Simulation summary

* palladium niobium sulfide PdNb2S6 (C2/m, #12), neutral Nb-site vacancy (V_Nb), pure-element reservoirs, 27-atom supercell: DFT-LDA (remark: doubtful: it includes the strain energy of another functional's geometry) ΔEf 6.35 eV
* Zr-Zn-Al compound Zr2ZnAl (I4/mmm, #139), (100) slab, 6.4 Å slab: HISS (remark: doubtful: it includes the strain energy of another functional's geometry) surface energy σ 1.74 J m⁻²
* indium tin selenide InSnSe3, 2D sheet: DFT-LDA electron affinity 5.18 eV
* VW2 (I4/mmm), (001) surface, 4.6 Å film: TM E_vac − EF 3.84 eV
* Ni-Fe compound Ni3Fe5 (Cmmm, #65): DFT (PBEsol) B0 170 GPa
* K2AlH5 (P4/mmm), Pb substituting for Al, 1 in 4: DFT (PBEsol) (remark: doubtful: the moment doesn't fit the electron count, so bands are partly filled on this k-mesh) total spin magnetic moment of the cell 0.556 Bohr magnetons, largest on-site spin moment 0.060 Bohr magnetons
* MnPd3Al4 (P4/mmm): r2SCAN meta-GGA N(E) within ~0.2 eV of EF 0.363 states/eV per atom, near-EF spin polarization -13.53 %, largest on-site spin moment 3.380 Bohr magnetons
* PtNb2Se6 (C2/m), neutral Se vacancy (site 1 of 3), 27-atom cell, from the pure elements: rMS-RPBEl (remark: doubtful: it includes the strain energy of another functional's geometry) ΔEf 2.37 eV
* orthorhombic copper germanium selenide: r2SCAN+rVV10 N(E) within ~0.4 eV of EF 0.170 states/eV per atom
* zirconium titanium nitride ZrTiN (Pmmn, #59), (010) slab, 10.3 Å slab: HISS E_vac − EF 2.99 eV
* TiMoSe3Te (P3m1, #156), substitutional P impurity at the Se site (P_Se) (site 2 of 3), substitution level 1/12: vdW-DF3-opt2 substitution energy 1.03 eV
* hafnium gallium carbide Hf3GaC (Cmcm, #63), neutral C-site vacancy (V_C), cell size N_atoms = 30: r2SCAN meta-GGA N(E) within ~0.4 eV of EF 0.539 states/eV per atom